Simulation summary

Calculations on Pd12Cu6Sn [R-3] with DFT (r2SCAN) yield an average Bader charge of Pd of -0.21 e, an average Bader charge of Cu of 0.25 e and an average Bader charge of Sn of 0.94 e.
With DFT (r2SCAN), we obtain for La6Ga2Ge [Immm] an average Bader charge of La of 0.85 e, an average Bader charge of Ga of -1.52 e and an average Bader charge of Ge of -2.03 e.
With DFT (r2SCAN), we obtain for Ag2V2O7 [C2/m] an average Bader charge of Ag of 1.13 e, an average Bader charge of V of 2.27 e and an average Bader charge of O of -0.97 e.
With DFT (r2SCAN), we obtain for ZrNiRhGa [I-4m2] an average Bader charge of Zr of 1.59 e, an average Bader charge of Ni of -0.49 e, an average Bader charge of Rh of -1.10 e and an average Bader charge of Ga of 0.00 e.
With DFT (r2SCAN), we obtain for thallium triborate [C2/c] an average Bader charge of Tl of 0.82 e, an average Bader charge of B of 2.44 e and an average Bader charge of O of -1.63 e.
Calculations on MgInPuCl6 [P-31c] with r2SCAN+U yield an average Bader charge of Mg of 1.74 e, an average Bader charge of In of 0.85 e, an average Bader charge of Pu of 2.07 e and an average Bader charge of Cl of -0.78 e.
Calculations on Sb2Po2S [R-3m] with r2SCAN+rVV10 yield an average Bader charge of Sb of 0.68 e, an average Bader charge of Po of -0.24 e and an average Bader charge of S of -0.89 e.
With r2SCAN+rVV10, we obtain for C10H11NO2 [P21] an average Bader charge of C of 0.30 e, an average Bader charge of H of 0.06 e, an average Bader charge of O of -1.17 e and an average Bader charge of N of -1.32 e.
Calculations on Sc3NiGa3 [C2/m] with DFT (r2SCAN) yield an average Bader charge of Sc of 1.54 e, an average Bader charge of Ni of -1.06 e and an average Bader charge of Ga of -1.18 e.
With r2SCAN+U, we obtain for hexavanadium tridecaoxide [Fmmm] an average Bader charge of V of 2.26 e and an average Bader charge of O of -1.04 e.
Calculations on Nb2S2IBr [Imm2] with r2SCAN+rVV10 yield an average Bader charge of Nb of 1.47 e, an average Bader charge of S of -0.92 e, an average Bader charge of I of -0.48 e and an average Bader charge of Br of -0.62 e.
With DFT (r2SCAN), we obtain for Mg3Pd2In4 [C2/m] an average Bader charge of Mg of 1.43 e, an average Bader charge of Pd of -1.53 e and an average Bader charge of In of -0.31 e.
Calculations on Ni6CuSb [P-6m2] with DFT (r2SCAN) yield an average Bader charge of Ni of -0.07 e, an average Bader charge of Cu of 0.05 e and an average Bader charge of Sb of 0.35 e.
Calculations on MgHgO2 [R-3m] with DFT (r2SCAN) yield an average Bader charge of Mg of 1.76 e, an average Bader charge of Hg of 0.80 e and an average Bader charge of O of -1.28 e.
Calculations on Pd6Au3Te [P2_1/m] with DFT (r2SCAN) yield an average Bader charge of Pd of -0.01 e, an average Bader charge of Au of -0.12 e and an average Bader charge of Te of 0.41 e.
Calculations on Mg2PdPt [Fm-3m] with DFT (r2SCAN) yield an average Bader charge of Mg of 1.61 e, an average Bader charge of Pd of -1.18 e and an average Bader charge of Pt of -2.03 e.
With DFT (r2SCAN), we obtain for Ba2Pd4As3P [P-4m2] an average Bader charge of Ba of 1.30 e, an average Bader charge of Pd of -0.28 e, an average Bader charge of As of -0.35 e and an average Bader charge of P of -0.42 e.
With DFT (r2SCAN), we obtain for TlZnInF6 [Imma] an average Bader charge of Tl of 0.90 e, an average Bader charge of Zn of 1.54 e, an average Bader charge of In of 2.20 e and an average Bader charge of F of -0.77 e.
Calculations on Ca5Ag4 [P2_1/c] with DFT (r2SCAN) yield an average Bader charge of Ca of 1.32 e and an average Bader charge of Ag of -1.66 e.
Calculations on CsDyZnTe3 [Cmcm] with r2SCAN+rVV10 yield an average Bader charge of Cs of 0.78 e, an average Bader charge of Dy of 1.79 e, an average Bader charge of Zn of 0.53 e and an average Bader charge of Te of -1.03 e.
Calculations on CaIrPdGa2 [P4/nmm] with DFT (r2SCAN) yield an average Bader charge of Ca of 1.45 e, an average Bader charge of Ir of -1.55 e, an average Bader charge of Pd of -0.67 e and an average Bader charge of Ga of 0.38 e.
Calculations on C4H8Br2O2Zn [P2_1/c] with r2SCAN+rVV10 yield an average Bader charge of Zn of 1.14 e, an average Bader charge of H of 0.08 e, an average Bader charge of C of 0.42 e, an average Bader charge of O of -1.12 e and an average Bader charge of Br of -0.60 e.
With DFT (r2SCAN), we obtain for HfPdSi [P-62m] an average Bader charge of Hf of 1.67 e, an average Bader charge of Pd of -0.96 e and an average Bader charge of Si of -0.71 e.
Calculations on MnIn5 [I4/mcm] with DFT (r2SCAN) yield an average Bader charge of Mn of 0.26 e and an average Bader charge of In of -0.05 e.
With DFT (r2SCAN), we obtain for NiTeS2 [R-3m] an average Bader charge of Ni of 0.80 e, an average Bader charge of Te of 0.41 e and an average Bader charge of S of -0.60 e.
With DFT (r2SCAN), we obtain for SrRh2Ga2B [P4/mmm] an average Bader charge of Sr of 1.36 e, an average Bader charge of Rh of -0.62 e, an average Bader charge of Ga of 0.00 e and an average Bader charge of B of -0.12 e.
With DFT (r2SCAN), we obtain for CaY2Zn [P4/mmm] an average Bader charge of Ca of 1.08 e, an average Bader charge of Y of 0.51 e and an average Bader charge of Zn of -2.11 e.
Calculations on C24H12F8I2N6O2 [P-1] with r2SCAN+rVV10 yield an average Bader charge of C of 0.37 e, an average Bader charge of H of 0.19 e, an average Bader charge of O of -0.77 e, an average Bader charge of N of -0.82 e, an average Bader charge of I of 0.32 e and an average Bader charge of F of -0.68 e.
Calculations on Bi4Se3S3 [Pmc2_1] with r2SCAN+rVV10 yield an average Bader charge of Bi of 1.24 e, an average Bader charge of Se of -0.76 e and an average Bader charge of S of -0.90 e.
With DFT (r2SCAN), we obtain for CoIr2 [Pnma] an average Bader charge of Co of 0.51 e and an average Bader charge of Ir of -0.26 e.
With DFT (r2SCAN), we obtain for Mg2Ag3Ga [P2/m] an average Bader charge of Mg of 1.57 e, an average Bader charge of Ag of -1.06 e and an average Bader charge of Ga of 0.04 e.
Calculations on NaTlIn2Br8 [R32] with r2SCAN+rVV10 yield an average Bader charge of Na of 0.89 e, an average Bader charge of Tl of 0.79 e, an average Bader charge of In of 1.45 e and an average Bader charge of Br of -0.57 e.